Computed values

Formula  Method  Result
Pm-3m MgAg (110) deposited on F-43m ZnSe (110)  r²SCAN+rVV10  shortest distance across the interface 2.55 angstrom; dipole potential step across the interface -0.39 eV
Pm-3m SrMg (110) deposited on P4mm PbTiO3 (100)  r²SCAN+rVV10  shortest distance across the interface 2.03 angstrom; dipole potential step across the interface -0.51 eV
Pnnm CrB4 (101) deposited on P63mc InN (10-10)  r²SCAN+rVV10  shortest distance across the interface 1.53 angstrom; dipole potential step across the interface 0.90 eV
Fd-3m HfW2(111) on F-43m InSb(111)A  r²SCAN+rVV10  shortest distance across the interface 2.80 angstrom
I4/mcm Cr5B3 (112) deposited on P-3m1 BaMg2P2 (0001)  r²SCAN+rVV10  shortest distance across the interface 2.31 angstrom; dipole potential step across the interface 1.04 eV
P21/m MoTe2 (001) deposited on F-43m CdTe (110)  r²SCAN+rVV10  shortest distance across the interface 3.61 angstrom; dipole potential step across the interface 0.01 eV
P41212 Ti5Si4 (001) deposited on Pmn21 AgCd2GaS4 (100)  r²SCAN+rVV10  shortest distance across the interface 2.40 angstrom; dipole potential step across the interface -0.68 eV
Pbcn W2C (010) deposited on F-43m GaP (110)  r²SCAN+rVV10  shortest distance across the interface 1.98 angstrom; dipole potential step across the interface -0.23 eV
Fd-3m Fe3O4 (110) deposited on F-43m InP (110)  r²SCAN+rVV10  shortest distance across the interface 2.22 angstrom; dipole potential step across the interface 0.14 eV
P-4m2 InGaAs2 (001) [zincblende (100)] deposited on I-42d ZnGeAs2 (100), lattice match 3  r²SCAN+rVV10  minimum film–substrate interatomic distance 2.40 angstrom
Fm-3m Rh (100) deposited on R-3m Ba2NF (10-14)  r²SCAN+rVV10  shortest distance across the interface 1.94 angstrom; dipole potential step across the interface 3.65 eV
Pnma NiSi(011) on P63/mmc BN(0001)  r²SCAN+rVV10  shortest distance across the interface 3.30 angstrom; dipole potential step across the interface 0.67 eV